Er2 Rh3 Si1 (R-3m) was studied in r²SCAN, where its Tc (μ* = 0.10, no 4f moments) equals 1.5 K and its Tc (μ* = 0.16, no 4f moments) equals 0.42 K.

Within r²SCAN, SrZnF4 (I41/a) is found to have a low-frequency dielectric constant of 10.